Within DFT (r2SCAN), Al2Y4O (I4/mmm) is found to have a total magnetic moment per atom of 0.0 μ_B/atom.
Ra2SiS4 (Pnma) was studied in DFT (r2SCAN), where its total magnetic moment per atom equals 0.0 μ_B/atom.
Within r2SCAN+rVV10, Hg2MgSe3 (Cc) is found to have a total magnetic moment per atom of 0.0 μ_B/atom.
Within DFT (r2SCAN), SnAu15Ag20 (Pmm2) is found to have a total magnetic moment per atom of 0.0 μ_B/atom.
NbCu16P15N32 (I-4) was studied in r2SCANh, where its total magnetic moment per atom equals 0.0 μ_B/atom.
Within DFT (r2SCAN), AlScCO (P63mc) is found to have a total magnetic moment per atom of 0.0 μ_B/atom.
Nb5Cu (P4/mmm) was studied in DFT (r2SCAN), where its total magnetic moment per atom equals 0.0 μ_B/atom.
Within r2SCAN+rVV10, GaCsTe2 (C2/c) is found to have a total magnetic moment per atom of 0.0 μ_B/atom.
PbMg3Cd8Te12 (P1) was studied in HSEsol, where its total magnetic moment per atom equals 0.0 μ_B/atom.
Sn16Be15MgP32 (P-4) was studied in DFT (r2SCAN), where its total magnetic moment per atom equals 0.0 μ_B/atom.
SnHg2Dy (P4/mmm) was studied in DFT (r2SCAN) (remark: 4f moments left out), where its total magnetic moment per atom equals 0.0 μ_B/atom.
Pb15Tm8ZnSb8O48 (P1) was studied in r2SCANh (remark: 4f moments left out), where its total magnetic moment per atom equals 0.0 μ_B/atom.
Within DFT (r2SCAN), Ti4LiO8 (Cm) (remark: the magnetic order is undecided) is found to have a total magnetic moment per atom of 0.1 μ_B/atom.
HgInSbTe (R3m) was studied in r2SCAN+rVV10, where its total magnetic moment per atom equals 0.0 μ_B/atom.
Within DFT (r2SCAN), NaCaSiO4H (P21) is found to have a total magnetic moment per atom of 0.0 μ_B/atom.
Zn2TeSe (I-42d) was studied in HSE06+D3, where its total magnetic moment per atom equals 0.0 μ_B/atom.